compound  symmetry  functional  result
tetragonal TcFe₂P  I4̄  r2SCAN  ρ 8.29 g/cc; energy relative to the most stable decomposition products 57 meV atom⁻¹; cohesive energy (E_coh) 5.03 eV atom⁻¹; Fermi-level density of states 0.58 per eV per atom
trigonal SnSbTe  P3̄m1  r2SCAN+rVV10  ρ 6.28 g/cc; energy relative to the most stable decomposition products 13 meV atom⁻¹; cohesive energy (E_coh) 3.10 eV atom⁻¹; Fermi-level density of states 0.03 per eV per atom
trigonal ordered Ga₀.₅Al₁.₅O₃  P321  r2SCAN+U  ρ 4.64 g/cc
CaMgGe2  C2/m  r2SCAN  ρ 3.89 g/cc; energy relative to the most stable decomposition products 53 meV atom⁻¹; cohesive energy (E_coh) 3.37 eV atom⁻¹; Fermi-level density of states 0.22 per eV per atom
tetragonal SrSc₄Pd₅  P4/mmm  r2SCAN  ρ 6.91 g/cc; energy relative to the most stable decomposition products 10 meV atom⁻¹; cohesive energy (E_coh) 4.68 eV atom⁻¹; Fermi-level density of states 0.54 per eV per atom
orthorhombic Ni₁₆CoFe₆Si₇O₄₀  Imm2  r2SCAN  ρ 5.35 g/cc; energy relative to the most stable decomposition products 28 meV atom⁻¹; cohesive energy (E_coh) 5.44 eV atom⁻¹
monoclinic Ca₇B₂  C2/m  r2SCAN  ρ 1.72 g/cc; energy relative to the most stable decomposition products 45 meV atom⁻¹; cohesive energy (E_coh) 3.08 eV atom⁻¹; Fermi-level density of states 0.98 per eV per atom
rhombohedral ZnSn₂VO₆  R3  r2SCAN+U  ρ 6.44 g/cc; energy relative to the most stable decomposition products 122 meV atom⁻¹; Fermi-level density of states 0.08 per eV per atom
cubic Ca₂CrH₆  Fm3̄m  r2SCAN  ρ 2.47 g/cc; energy relative to the most stable decomposition products 8 meV atom⁻¹; cohesive energy (E_coh) 2.88 eV atom⁻¹; Fermi-level density of states 0.24 per eV per atom
NaAuHfO3  P-1  r2SCAN  ρ 8.39 g/cc; energy relative to the most stable decomposition products 80 meV atom⁻¹; cohesive energy (E_coh) 5.57 eV atom⁻¹
rhombohedral AlSi₃  R3m  r2SCAN  ρ 2.15 g/cc; cohesive energy (E_coh) 4.18 eV atom⁻¹; Fermi-level density of states 0.327 per eV per atom
Mg2MnSnO6  P-1  r2SCAN+U+rVV10  ρ 5.07 g/cc; energy relative to the most stable decomposition products 32 meV atom⁻¹